DFT results

formula	case	functional	remark	result
CH2C(CH2)OH adsorbed on Ni(111)	-	rev-vdW-DF2	-	total net Bader charge summed over the adsorbate atoms -0.35 e; work function shift on adsorption at 1 adsorbate per 0.85 nm² -0.79 eV; highest unscaled harmonic adsorbate frequency ω_max 3538 cm-1
F atom adsorbed on Ir(211) at a F precoverage of 14.6 nm⁻²	supercell area of 1.09 nm²	rev-vdW-DF2	the layer rearranges into a higher form than its reference, and a lower one may exist; the layer has a lower arrangement that the search missed	total net Bader charge summed over the adsorbate atoms -0.47 e; adsorption-induced work function change 0.07 eV; highest unscaled harmonic adsorbate frequency ω_max 553 cm-1
SiH3(NMe2) adsorbed on α-cristobalite SiO2(101) with 4.9 Si-CH3 per nm²	not dissociated, surface concentration 0.61E14 cm-2	r²SCAN+rVV10	-	q_ads (Bader, net) 0.01 e; adsorption-induced vacuum level shift 0.10 eV
acetic acid adsorbed on bare β-Ga2O3(010)	not dissociated, surface concentration 0.73E14 cm-2	r²SCAN+rVV10	the surface is metastable, as it has a lower form; at best metastable, as a reacted form is lower in r2SCAN+rVV10; a bond of the surface opens	q_ads (Bader, net) -0.14 e; adsorption-induced vacuum level shift -0.12 eV
Hf(NMe2)4 adsorbed on hydroxylated monoclinic HfO2(-111), with 2.3 terminal OH and 2.3 bridging OH per nm²	coverage 0.76 per nm², intact	r²SCAN+rVV10	at best metastable, as a reacted form is lower in r2SCAN+rVV10	q_ads (Bader, net) 0.11 e; adsorption-induced vacuum level shift -0.63 eV
HF adsorbed on Ge(111), with one Cl on each top Ge atom	coverage 0.80 per nm², intact	r²SCAN+rVV10	-	q_ads (Bader, net) -0.02 e; adsorption-induced vacuum level shift 0.48 eV
SiH3(NiPr2) on H-precovered Ru(0001) at one monolayer, H in fcc hollows	not dissociated, surface concentration 0.99E14 cm-2	r²SCAN+rVV10	-	q_ads (Bader, net) 0.03 e; work function change upon adsorption -0.02 eV
B2H6 adsorbed on clean Si(100)-(2×2), primitive cell, buckled dimers	not dissociated, surface concentration 0.85E14 cm-2	r²SCAN+rVV10	at best metastable, as a reacted form is lower in r2SCAN+rVV10	q_ads (Bader, net) -0.04 e; adsorption-induced vacuum level shift -0.37 eV
Al(C2H5)/γ-TiAl(110) (Al-terminated)	-	rev-vdW-DF2	-	total net Bader charge summed over the adsorbate atoms -0.11 e; work function shift on adsorption at 1 adsorbate per 1.37 nm² -0.12 eV; highest unscaled harmonic adsorbate frequency ω_max 2985 cm-1
MoO2Cl2 adsorbed on fluorinated wurtzite ZnO(10-10), with 11.9 F per nm²	coverage 0.75 per nm², intact	r²SCAN+rVV10	partly dissociated, with a bond stretched by over 18%; the surface is metastable, as it has a lower form; at best metastable, as a reacted form is lower in r2SCAN+rVV10; a bond of the surface opens	q_ads (Bader, net) -0.20 e; adsorption-induced vacuum level shift -0.15 eV
Mo(CH3NCH2)(N(CH3)2) adsorbed on Si-terminated tetragonal MoSi2(112)	-	rev-vdW-DF2	-	total net Bader charge summed over the adsorbate atoms -0.98 e; work function shift on adsorption at 1 adsorbate per 1.24 nm² -0.96 eV; highest unscaled harmonic adsorbate frequency ω_max 3048 cm-1
Co(CH2CHCH2) adsorbed on the Al/Co-terminated CoAl(110) surface	-	rev-vdW-DF2	the program warned about an electronic state	total net Bader charge summed over the adsorbate atoms -0.27 e; work function shift on adsorption at 1 adsorbate per 0.91 nm² -0.66 eV; highest unscaled harmonic adsorbate frequency ω_max 3111 cm-1
cyclo-C(CC)CCHCHCH adsorbed on the Al/Ni-terminated NiAl(110) surface	-	rev-vdW-DF2	-	total net Bader charge summed over the adsorbate atoms -2.21 e; work function shift on adsorption at 1 adsorbate per 0.94 nm² -0.32 eV; highest unscaled harmonic adsorbate frequency ω_max 3134 cm-1
cyclo-CH2CH2CH2CH2CH adsorbed on Cu(111)	-	rev-vdW-DF2	-	total net Bader charge summed over the adsorbate atoms -0.19 e; work function shift on adsorption at 1 adsorbate per 0.9 nm² -0.56 eV; highest unscaled harmonic adsorbate frequency ω_max 2993 cm-1
Si(OEt)4 adsorbed on bare C54-TiSi2(001)	not dissociated, surface concentration 0.64E14 cm-2	r²SCAN+rVV10	the thin slab distorts; the surface is metastable, as it has a lower form	q_ads (Bader, net) -0.77 e; work function change upon adsorption -0.35 eV
SiF2I adsorbed on the Co/Si-terminated CoSi2(110) surface	-	rev-vdW-DF2	some starts fell apart, so it may be short-lived	total net Bader charge summed over the adsorbate atoms -0.06 e; work function shift on adsorption at 1 adsorbate per 1.21 nm² 0.30 eV; highest unscaled harmonic adsorbate frequency ω_max 848 cm-1